{"formula": "Ba₂Al₇Si (barium aluminum silicide)", "sg": "#115", "xc": "HSE", "formation energy [eV/atom]": -0.26}
{"formula": "TiSi3C4", "sg": "R3m", "xc": "OFR2", "formation energy [eV/atom]": -0.23}